First-principles data

GaZr2 (space group No. 140), neutral Va_Zr defect, Zr-rich regime by r2SCAN meta-GGA (remark: ends as Ga on Zr's site beside a vacancy of Ga) => unrelaxed defect formation energy 4.01 eV, total magnetic moment change ΔM 0.0 μB